We ran SCAN on LaSn3P4 (Pm-3m) (remark: doubtful: the cell and its end members may not have kept one structure) and found that its energy of mixing from SnP and LaP in the Fm-3m structure is 112.4 meV/atom.